formula	case	theory	remark	result
NH₂/NH-terminated a-Si₃N₄ (4.3 NH₂ nm⁻², 4.3 NH nm⁻²)	etch step (*N)SiF3 + HCl(g) → *NH + SiClF3(g) (HCl breaking the last Si-N back bond; once the site has reacted with 2 HF), at the Si atom initially coordinated to three F at 1.57, 1.58 and 1.59 Å and one N at 1.68 Å, breaking the 1.68 Å bond, 1.16 nm² supercell	transition-state theory on rev-vdW-DF2//r²SCAN+rVV10	r2SCAN+rVV10 missed its lab check on barriers; a higher saddle may lie on the way; its edge-sharing tetrahedra may be unusually reactive; one patch of a glass that a learned potential made; one site of one small amorphous model; the reference surface relaxed to a lower form; the surface is metastable, as it has a lower form	log10 of the rate of passage through the TS in s⁻¹ per free site from the gas-phase reactant at 1 Torr and 250 °C -17.6; log10 of the rate of passage through the TS in s⁻¹ per free site from the gas-phase reactant at 1 Torr and 600 °C -9.5
gas-phase dissociation LaCl3(thf)⁻ → LaCl2(thf)⁻ (as loosely held pieces) + Cl	thf: tetrahydrofuran	ωB97M-V//ωB97X-D3(BJ)	not checked against measurements	dissociation energy at 0 K 5.72 eV
SiF4 adsorbed on GaN(0001), with OH on three in four of the top Ga atoms and H2O on the rest	coverage 0.95 per nm², intact	r²SCAN+rVV10	the slab has an unscreened polarization field; the surface is metastable, as it has a lower form; a bond of the surface opens	minimum Si-O distance between adsorbate Si and surface O 1.61 Å; shortest H-bond distance r(H···F), surface O-H donor 1.55 Å; largest Δr(Si–F) upon adsorption 0.220 Å
transfer of one chlorine atom from Si₂Cl₆* to the surface, leaving SiCl₂SiCl₃*, on CoSi(100) (Co/Si-terminated, 2.6 preadsorbed CH₂CHCH₂/nm²)	1.17 nm² surface supercell	harmonic transition-state theory on r²SCAN+rVV10//rev-vdW-DF2	the same calculation in rev-vdW-DF2 missed its lab check on clean surfaces' barriers; it may split as it lands; the slab's lower magnetic state isn't used; may be too fast, as any rise to the separated fragments isn't counted	base-10 logarithm of the forward reaction rate constant in s⁻¹ at 200 °C 9.4; base-10 logarithm of the forward reaction rate constant in s⁻¹ at 300 °C 10.0; base-10 logarithm of the forward reaction rate constant in s⁻¹ at 400 °C 10.4
gaseous Fe(iPr-amd)2	name: bis(N,N'-diisopropylacetamidinato)iron	PBE0-D3(BJ)//ωB97X-D3(BJ)	not checked against measurements	vertical IP 6.00 eV; IE_ad 5.78 eV
baddeleyite-type HfO₂	substitutional indium impurity at the hafnium site paired with a substitutional titanium impurity at the hafnium site, charge 0, spin 1/2, about C1 symmetry, nucleus: In with 7 O at 2.10 to 2.40 Å, part of the defect, 2.34 Å from the atom with the most spin	PBEsol on HSE06 geometries	a lower, rearranged state exists; the isotropic part lacks core polarization	A_iso(¹¹⁵In) -53.2 MHz; axial hyperfine parameter b for indium-115 (with A∥ = a + 2b) -0.91 MHz
chd* → cyclo[CH₂CHCHCHCHCH]* + H* on Ru(0001) at an Cl precoverage of 5.9 nm⁻²	1.02 nm² cell, chd: 1,3-cyclohexadiene	RPBE//rev-vdW-DF2	not checked against measurements	ΔE_rxn (species adsorbed separately) -0.24 eV
product adduct in the gas-phase ligand-exchange reaction of WF₆ with GeH₄ to give WHF₅ and GeH₃F	multiplicity = 1	PBE0-D3(BJ)//ωB97X-D3(BJ)	not checked against measurements	ΔH_298 with respect to the isolated reactants 84.2 kJ/mol
bare Ir(111) substrate	ordered monolayer of the alkyne C20H38 (R-C≡CH → RCC* + ½ H2, R = octadecyl), 3.93 molecules/nm², 1 per cell	r²SCAN+rVV10 on rev-vdW-DF2 geometries	not checked against measurements; a thicker slab probably binds a little more strongly	reaction energy per molecule relative to the uncoated surface and gas-phase molecules (negative = favorable) -3.50 eV
second intermediate along the pathway by which H₃PO₄ breaks the Ge–O bond of Ge(OH)-OGeOH (a cluster representing GeO) in water	3 further explicit waters, etchant at 1 mol/L, associative path; at this point: adduct	ωB97M-V/SMD//B3LYP-D4	-	Wiberg bond index of the Ge–O bond to the leaving group 0.51; net atomic charge of the germanium centre from intrinsic atomic orbitals 0.90 e; charge of the departing O atom in the intrinsic atomic orbital basis -0.76 e
amorphous In-Ga-Zn oxide (In:Ga:Zn = 1:1:4)	Ga atom (bonded to 4 O at 1.81 to 1.87 Å), defect-free, quenched sample 5	HSE06 on r²SCAN geometries	such values missed their lab check; a learned potential made the glass	quadrupole interaction constant C_Q of the ⁷¹Ga nucleus 17.9 MHz
V_O near an interface of Hf₀.₅Zr₀.₅O₂/SiO₂/Si(001)	0.6 Å into the amorphous SiO2 from interface 2, the first interface of SiO2 with Hf0.5Zr0.5O2, at a site bonded to 2 Si, Fermi level at the VBM of Si, against O2 molecules	r²SCAN	one site in one model; not converged with the cell's size; not checked against measurements	ΔEf, charge state +2 6.49 eV
a-SiO₂ (4.1 OH/nm²)	band of the Si-O stretch of O bonded to Hf and Si (mixed with the bend of OH bonded to Si; 2 modes per cell) at the reacting site before the step O-H* + O-Hf(NEtMe)3* → (O)2Hf(NEtMe)2* + HNEtMe (earlier: Hf(NEtMe)4 binds at O-H and loses NEtMe as HNEtMe), 1.5 nm² supercell	rev-vdW-DF2	not checked against measurements; one small patch, and a learned potential made the glass	infrared band strength per cell for out-of-plane polarisation 240 km/mol
HfO₂/Si(001) interface	added F atom (bonded to 1 Si at 1.67 Å and 1 Hf at 2.66 Å with an angle of 119°; 0.5 Å into the amorphous HfO2 from the interface) at an O vacancy with added F (charge +1; 0.5 Å into the amorphous HfO2 from the interface) in a stack	HSE06 ΔSCF	atoms' shifts narrowly missed their lab check; one small model of the interface	F 1s peak position in binding energy (zero at the Si VBM, one-point experimental calibration) 686.02 eV
a Ge dangling bond (backed by two Si and one Ge) near the interface of SiO2 on relaxed Si0.25Ge0.75(001)	1.4 Å into the Si0.25Ge0.75 from interface 1, total charge 0, reaction: Ge• + HCl → Ge-Cl + H	HSE	one path at one site in one model; not checked against measurements	ΔE(∞), reactants and products each at infinite separation 1.66 eV
the aqueous cleavage of the Si-O bond of Si(C(CH3)3)(OH)2-OSiH3 (a cluster model of a low-k film or a silane's monolayer) by HF with H3O⁺	3 further explicit waters, etchant at 1 mol/L, its parts already together, associative path	ωB97M-V/SMD//B3LYP-D4	this method missed its lab check	electronic energy change from the isolated reactants to intermediate 3 (adduct) -33.3 kJ/mol; electronic energy of the fourth transition state (Si–O bond breaking) with respect to the isolated reactants -27.2 kJ/mol; ΔE_elec of the product complex vs. separated reactants -65.2 kJ/mol